DFT results

Task: estimate the r²SCAN result for Al6Cu3Ru (space group P3m1, #156) (sheared by +2.4% between the [1-100] and [0001] axes).
Answer: average nearest-neighbor distance ⟨dNN⟩ 2.470 Å, shortest Ru–neighbor distance in the first coordination shell 2.426 Å and distance from ruthenium to the furthest atom in its first coordination sphere 2.856 Å

Task: estimate the r²SCAN result for Cd4BeS5 (space group I-4, #82).
Answer: mean atomic volume 22.7 Å³ per atom

Task: estimate the PBEsol result for Fe3Au2 (space group P4/mmm).
Answer: DOS within ~0.2 eV of EF 0.998 states/eV per atom, electron spin polarization in an energy window around EF -58.06 %, G_Hill 53.22 GPa, E_Hill 145.1 GPa, elastic tensor component C11 229.1 GPa and elastic tensor component C12 137.2 GPa

Task: estimate the MACE-MPA-0 (machine-learned potential) result for NbTiSi4 (space group C2/m, #12) (+3% (001) biaxial strain).
Answer: energy relative to the unstrained structure 19.50 meV per atom and avg. in-plane stress (+ = tension) 6.956 GPa

Task: estimate the PBEsol result for VNbO4 (space group P21/m) (+4.5% shear strain between [001] and [100]).
Answer: average nearest-neighbor distance ⟨dNN⟩ 1.858 Å, shortest Nb–neighbor distance in the first coordination shell 1.813 Å and distance from niobium to the furthest atom in its first coordination sphere 2.077 Å

Task: estimate the N12 result for Ag4Ni3Mo (space group R3m, #160).
Answer: DOS within ~0.2 eV of EF 0.935 states/eV per atom, electron spin polarization in an energy window around EF -27.88 % and maximum local spin moment 0.441 μ_B

Q: What does HSE06 give for Hg3ZnTe4 (space group Pmm2) (remark: doubtful: it includes the strain energy of another functional's geometry)?
A: The energy relative to the I-42m ordering is 2.355 meV per atom.

Task: estimate the PBEsol result for Ta4Sb2AsP (space group P-3m1, #164).
Answer: mean atomic volume 18.9 Å³ per atom